Computed values

r2SCAN+rVV10 predicts that Cs2CeSnSe4 (space group P2/m) has a Sn 5s-band center vs. VBM (occupied states) of -5.31 eV, a tin 5p occupation number per atom of 1.7, a selenium 4p occupation number per atom of 4.7 and a Se 4p-band center vs. VBM (occupied states) of -2.15 eV.

r2SCAN+rVV10 gives K2ThSnTe4 (space group P2/m) a Sn 5s-band center vs. VBM (occupied states) of -5.47 eV, a tin 5p occupation number per atom of 1.8, a tellurium 5s occupation number per atom of 1.7, a Te 5s-band center vs. VBM (occupied states) of -10.52 eV, a tellurium 5p occupation number per atom of 4.7 and a Te 5p-band center vs. VBM (occupied states) of -2.01 eV.

r2SCAN+rVV10 predicts that TlBaVSe4 (space group P21/m) has a V 3d-band center vs. VBM (occupied states) of -2.18 eV, a selenium 4p occupation number per atom of 4.7 and a Se 4p-band center vs. VBM (occupied states) of -1.90 eV.

r2SCAN+rVV10 predicts that PdIn10S10 (space group Pbam) has a S 3p-band center vs. VBM (occupied states) of -2.66 eV.

r²SCAN predicts that CsIn5S8 (space group C2/m) has a S 3p-band center vs. VBM (occupied states) of -1.81 eV.

r2SCAN+rVV10 predicts that Rb4La3SbS8 (space group R-3m) has a Sb 5s-band center vs. VBM (occupied states) of -7.53 eV, an antimony 5p occupation number per atom of 2.2, a sulfur 3p occupation number per atom of 4.9 and a S 3p-band center vs. VBM (occupied states) of -1.60 eV.

r2SCAN+rVV10 predicts that Bi2TeI (space group R-3m) has a Te 5p-band center vs. VBM (occupied states) of -3.16 eV, an iodine 5p occupation number per atom of 5.3 and an I 5p-band center vs. VBM (occupied states) of -3.34 eV.

r2SCAN+rVV10 predicts that K3TlIn2Cl6 (space group C2/m) has an In 5s-band center vs. VBM (occupied states) of -1.87 eV, an indium 5p occupation number per atom of 0.8, a chlorine 3p occupation number per atom of 5.6 and a Cl 3p-band center vs. VBM (occupied states) of -2.22 eV.

r2SCAN+rVV10 gives NaAgCeCl6 (space group P-31c) a Cl 3p-band center vs. VBM (occupied states) of -2.28 eV.

r2SCAN+rVV10 gives TlCuZn2Br6 (space group C2/c) a Zn 3d-band center vs. VBM (occupied states) of -7.10 eV, a bromine 4p occupation number per atom of 5.6 and a Br 4p-band center vs. VBM (occupied states) of -3.17 eV.

r2SCAN+U predicts that Li2CdPuCl8 (space group P2/m) has a Cl 3p-band center vs. VBM (occupied states) of -1.52 eV.

r2SCAN+U+rVV10 predicts that Ge2VI6 (space group C2/m) has an I 5p-band center vs. VBM (occupied states) of -2.71 eV.

r2SCAN+rVV10 gives CsGdCdS3 (space group Cmcm) a Cd 4d-band center vs. VBM (occupied states) of -7.70 eV, a sulfur 3p occupation number per atom of 5.0 and a S 3p-band center vs. VBM (occupied states) of -1.47 eV.

r2SCAN+rVV10 gives AlSn4Sb5 (space group R3m) a Sb 5s-band center vs. VBM (occupied states) of -9.47 eV, an antimony 5p occupation number per atom of 3.4 and a Sb 5p-band center vs. VBM (occupied states) of -2.85 eV.

r2SCAN+rVV10 gives K2LiUSe4 (space group P2/m) a Se 4p-band center vs. VBM (occupied states) of -1.47 eV.

r2SCAN+rVV10 gives TlAgGeSe3 (space group P21/m) a Ge 4s-band center vs. VBM (occupied states) of -9.93 eV, a germanium 4p occupation number per atom of 2.3, a selenium 4p occupation number per atom of 4.5 and a Se 4p-band center vs. VBM (occupied states) of -2.79 eV.

r2SCAN+rVV10 gives BaY2Te4 (space group Cmcm) a Te 5p-band center vs. VBM (occupied states) of -1.97 eV.

r2SCAN+rVV10 predicts that K3Na2SnBi3 (space group Ibca) has a Bi 6s-band center vs. VBM (occupied states) of -10.12 eV, a bismuth 6p occupation number per atom of 4.2 and a Bi 6p-band center vs. VBM (occupied states) of -1.23 eV.

r2SCAN+rVV10 predicts that Cd4GeSe6 (space group Cc) has a Se 4p-band center vs. VBM (occupied states) of -2.02 eV.

r²SCAN gives PmHTe (space group P-6m2) a Te 5p-band center vs. VBM (occupied states) of -2.01 eV.

r2SCAN+rVV10 gives Ba2Ag2NpS5 (space group C2/m) a Np 5f-band center vs. VBM (occupied states) of -1.02 eV, a sulfur 3p occupation number per atom of 5.0 and a S 3p-band center vs. VBM (occupied states) of -2.51 eV.

r2SCAN+rVV10 predicts that AgGaGeSe4 (space group I-4) has a Ge 4s-band center vs. VBM (occupied states) of -9.45 eV, a germanium 4p occupation number per atom of 2.2, a selenium 4p occupation number per atom of 4.5 and a Se 4p-band center vs. VBM (occupied states) of -2.48 eV.

r2SCAN+rVV10 gives BaYCuTeSe2 (space group Cmcm) a Te 5s-band center vs. VBM (occupied states) of -11.16 eV, a tellurium 5p occupation number per atom of 4.9, a Te 5p-band center vs. VBM (occupied states) of -2.78 eV, a selenium 4p occupation number per atom of 5.0 and a Se 4p-band center vs. VBM (occupied states) of -2.79 eV.

r2SCAN+rVV10 predicts that defect chalcopyrite HgIn2Te4 has a Te 5s-band center vs. VBM (occupied states) of -10.84 eV, a tellurium 5p occupation number per atom of 4.4 and a Te 5p-band center vs. VBM (occupied states) of -2.23 eV.